formula; space group; case; functional; result
C18H10F8; P-1; -; r2SCAN+rVV10; distance to the next valence band 0.99 eV
BiZnBa2Sb; P2_1/m; -; HSE; "theoretical least direct gap 0.32 eV; theoretical band gap with spin-orbit coupling 0.00 eV"
PdZnO3; R-3; -; r²SCAN; "hole mass (in the ab plane) 1.8 m_e; hole mass (along c) 2.7 m_e"
β-CuB4O7; -; -; r²SCAN; "electrons per atom (filled shells, Cu 3d) 9.2; band centre from the valence band top (filled shells, Cu 3d) -1.74 eV; electrons per atom (filled shells, B 2p) 1.1; band centre from the valence band top (filled shells, B 2p) -6.57 eV; electrons per atom (filled shells, O 2p) 4.9; band centre from the valence band top (filled shells, O 2p) -4.31 eV"
IrNiBaP2; I-4m2; -; r²SCAN; "unscreened plasma energy of free electrons 4.46 eV; least unscreened plasma energy over polarisations 3.08 eV; lowest plasmon 13.49 eV; plasmonic quality −ε1/ε2 at 633 nm 0.15; sunlight absorbed by an opaque piece 49 %; daylight through a 10 nm film 53 %"
Pt2Ru2La5; Cmce; 99Ru Mössbauer spectrum; r²SCAN; "isomer shift against Ru metal (Ru) 0.10 mm/s; quadrupole coupling (Ru) -0.46 mm/s; field gradient Vzz (Ru) -5.89 ×10²¹ V/m²; field gradient's asymmetry (Ru) 0.19"
Hf2MgSc9; P4/mmm; -; r²SCAN; bulk modulus 60 GPa
PuK2Cl5; Pnma; -; r2SCAN+rVV10; "sizes of spin moments (with spin-orbit coupling, Pu) 4.56 μB; net spin moment (with spin-orbit coupling) 4.86 μB per formula unit"
Cm(IO3)3; P2_1/c; -; r²SCAN; electron effective mass 4.30 m_e
Cr2SrTl2O8; R-3m; -; HSE; theoretical band gap 3.52 eV
NH4SbO2; P2_1/c; -; r2SCAN+rVV10; "mean Bader basin volume (N) 16.1 Å³; mean Bader basin volume (H) 2.3 Å³; mean Bader basin volume (Sb) 22.8 Å³; mean Bader basin volume (O) 15.7 Å³"
SnBi6O12; R-3; -; r²SCAN; "plasma frequency 0.95 eV; rms Fermi velocity 1.11 ×10⁵ m/s; resistivity times mean free path 65.7 ×10⁻¹⁶ Ω m²; lowest plasma frequency 0.80 eV; highest plasma frequency 1.02 eV; resistivity times mean free path along best axis 59.4 ×10⁻¹⁶ Ω m²"
Zn2Cu4VTi; P4/mmm; -; r²SCAN; "electrons per atom (filled shells, Ti 3d) 3.2; band centre from the Fermi level (filled shells, Ti 3d) -2.02 eV; electrons per atom (filled shells, V 3d) 4.2; band centre from the Fermi level (filled shells, V 3d) -1.78 eV; electrons per atom (filled shells, Cu 3d) 9.7; band centre from the Fermi level (filled shells, Cu 3d) -3.53 eV"
MgBaGe; P6_3/mmc; -; r2SCAN+SOC; "valence split off energy 0.19 eV; valence spin splitting 0.00 meV; valence spin splitting coefficient α 0.00 eV Å; conduction spin splitting 0.00 meV; conduction spin splitting coefficient α 0.00 eV Å"
RhFe2Cr; Pmm2; -; r²SCAN; "permittivity at 633 nm (ε1) -0.69; permittivity at 633 nm (ε2) 30"
Sn2Ga9In; P4/mmm; -; r²SCAN; "reflectance (450 nm) 88 %; reflectance (550 nm) 90 %; reflectance (633 nm) 90 %; reflectance (650 nm) 90 %"